DFT results

α-Al2O3, Ge-vacancy pair (Ge_Al–V_Al), charge -1, spin 1/2, about C1 symmetry, nucleus: Al with 6 O at 1.91 to 1.93 Å, part of the defect, 3.75 Å from the atom with the most spin
functional: PBEsol on HSE06 geometries
quadrupole coupling eQVzz/h of ²⁷Al: 3.60 MHz
net spin on the atom (in its Voronoi cell): 0.000 electrons

wurtzite AlN (space group P63mc), P on Al's site, charge -1, spin 1/2, about Cs symmetry, nucleus: Al with 4 N at 1.87 to 1.94 Å, 3.09 Å from the atom with the most spin, mean of 2 alike
functional: DD-PBE0 on HSE06 geometries
remark: this charge is never the stable one
quadrupole coupling eQVzz/h of ²⁷Al: 3.89 MHz
net spin on the atom (in its Voronoi cell): 0.005 electrons